First-principles data

crystal & space group & method & elastic shear modulus [GPa] & Young's modulus (Y) [GPa] \\
\hline
rhombohedral Zr4C3N & #166 & DFT (r2SCAN) & 181 & 433 \\
MgInO2 & R-3m & r2SCAN+U & 42 & 112 \\